crystal & symmetry & system & method & γ$_{surf}$ [J/m^2] \\
\hline
ErZn$_2$ & Imma, No. 74 & (010) slab & r2SCAN & 1.4 \\
Zr$_4$InC$_3$ & P6$_3$/mmc, No. 194 & (10$\bar{1}$0) slab & r2SCAN & 1.9 \\
Cu$_2$CdGeTe$_3$S & Cm, No. 8 & (010) slab & r2SCAN & 0.5 \\
W$_5$N$_6$ & P6$_3$/mcm, No. 193 & (10$\bar{1}$3) slab & r2SCAN & 2.8 \\
Y$_2$Al$_2$Ge$_3$ & C2/m, No. 12 & (100) slab & r2SCAN & 0.9 \\
Zr$_6$MnZn$_5$ & P4/mmm, No. 123 & (102) slab & r2SCAN & 1.9 \\
HgCd$_2$O$_3$ & C2/m, No. 12 & (11$\bar{2}$) slab & r2SCAN & 0.5 \\
Ti$_2$Ge$_3$ & Cmce, No. 64 & (010) slab & r2SCAN & 1.4 \\
MgGaAlTe4 & I-4 & (211) surface & r2SCAN & 0.4 \\
CdIn4P4Se & I-4 & (301) surface & r²SCAN+rVV10 & 0.9 \\
Mg$_3$ZnTe$_4$ & P$\bar{4}$3m, No. 215 & (331) slab & r²SCAN+rVV10 & 0.6 \\
Tl2SeBr4Cl2 & I4/mmm & (101) surface & r2SCAN & 0.1 \\